r²SCAN+rVV10 predicts that orthorhombic Ta<sub>3</sub>W<sub>4</sub>Ru [Pmm2, orthorhombic] (remark: doubtful: it includes the strain energy of another functional's geometry) has an enthalpy of formation of 0.08 eV/atom.
r2SCAN predicts that orthorhombic Mn<sub>2</sub>InB<sub>2</sub> [Cmmm, orthorhombic] has an enthalpy of formation of -0.03 eV/atom.
PET-OMat-S (machine-learned potential) predicts that SrHSCl [P63mc] has an enthalpy of formation of -1.58 eV/atom.
r²SCAN+rVV10 predicts that PdAlF6 [C2/m] has an enthalpy of formation of -2.52 eV/atom.
HSE06 predicts that Ca2Na2SeTeF2 [P4mm] has an enthalpy of formation of -2.31 eV/atom.
PET-OMAD-S (machine-learned potential) predicts that cubic Li<sub>2</sub>BeSi [F-43m, cubic] has an enthalpy of formation of -0.17 eV/atom.
PBEsol gives cubic TaMoNiAl [F-43m, cubic] an enthalpy of formation of -0.15 eV/atom.
r2SCAN predicts that tetragonal AgTl<sub>3</sub>As<sub>2</sub>Se<sub>2</sub> [P-4m2, tetragonal] has an enthalpy of formation of -0.09 eV/atom.
r2SCAN gives monoclinic BeCd<sub>2</sub>STe<sub>2</sub> [Cm, monoclinic] an enthalpy of formation of -0.62 eV/atom.
PBEsol predicts that tetragonal MgScCuPt [P4mm, tetragonal] has an enthalpy of formation of -0.61 eV/atom.
r2SCAN predicts that orthorhombic Ac<sub>4</sub>N<sub>2</sub>O<sub>2</sub>BrCl [C222, orthorhombic] has an enthalpy of formation of -2.56 eV/atom.
AM05 gives monoclinic InGaAlSb<sub>3</sub> [Cm, monoclinic] (remark: doubtful: it includes the strain energy of another functional's geometry) an enthalpy of formation of -0.09 eV/atom.